Calculated properties

According to DFT-r2SCAN, an Au atom occupying a Pt lattice site (11-fold site) in Pt6LaGe3Si (P-6m2) (substituted fraction x = 1/18) has a substitution energy of 1.24 eV.